Simulation summary

Fe₅Ti (Cmmm), (021) face; DFT (r2SCAN); surface energy: 2.54 J/m2
ordered Ga₀.₅Al₀.₅N (Pna2₁), (320) face; DFT (r2SCAN); surface energy: 2.23 J/m2